Q: What does r²SCAN give for cubic CoHf2Mn [Fm-3m]?
A: The elastic shear modulus is 86.5 GPa, the modulus of elasticity is 221 GPa, the ν is 0.27, the D_calc is 12.6 g/cm^3, the inverse volume compressibility is 163 GPa and the universal anisotropy index (5G_V/G_R + K_V/K_R − 6) is 0.19.

Q: What does r²SCAN give for 99Ru Mössbauer spectroscopy of orthorhombic La2RuY [Pnma]?
A: The Ru isomer shift relative to Ru metal is 0.21 mm/s, the e²qQ for Ru is 0.44 mm/s, the electric field gradient V_zz at Ru is 5.68 ×10²¹ V/m² and the η_Q(Ru) is 0.60.

Task: estimate the r²SCAN result for cubic Co4CuInSe8 [F-43m].
Answer: avg. Bader charge (Cu) 0.45 e, avg. Bader charge (Co) 0.63 e, avg. Bader charge (In) 1.07 e and avg. Bader charge (Se) -0.50 e

Q: What does r²SCAN+U give for monoclinic B2Ba2O6V [C2/m]?
A: The K_0 is 95 GPa.

Task: estimate the r²SCAN result for orthorhombic AgSi2Sr [Cmcm].
Answer: reflectance at 450 nm 40 %, reflectance at 550 nm 42 %, reflectance at 633 nm 44 % and reflectance at 650 nm 43 %

Task: estimate the HSE06 result for monoclinic Ho3LaS6 [P21/m] (remark: 4f levels left out).
Answer: calculated E_gap 1.82 eV

Q: What does r²SCAN give for tetragonal BaGaPt2Zn [I-4m2]?
A: The interband part of Im ε(ω) at a photon energy of 3 eV is 12 and the interband part of Im ε(ω) at a photon energy of 5 eV is 5.0.

Task: estimate the r²SCAN result for orthorhombic AlEuH5 [P212121].
Answer: b-axis hole mass m_h,b 3.5 m_0, effective mass of holes in the a direction 5.5 m_0 and hole eff. mass (c direction) 5.9 m_0

Task: estimate the r²SCAN result for rhombohedral EuNpO4 [R-3m].
Answer: DOS at E_F with SOC 0.55 per eV per atom

Q: What does r²SCAN give for orthorhombic Mg2YZn [Cmcm]?
A: The number of 4d electrons per yttrium atom in filled states is 2.6, the occupied Y 4d band centre relative to E_F is -1.42 eV, the number of 3d electrons per zinc atom in filled states is 10 and the occupied Zn 3d band centre relative to E_F is -7.38 eV.

Q: What does r²SCAN+U give for Na6Fe2(CO3)4(SO4) [Fddd]?
A: The elastic constant C44 is 32.2 GPa, the elastic constant C55 is 30.2 GPa and the elastic constant C66 is 29.9 GPa.

Task: estimate the r²SCAN result for tetragonal Ti4Zn5 [I4/mmm].
Answer: magnetic moment 0.00 μB per atom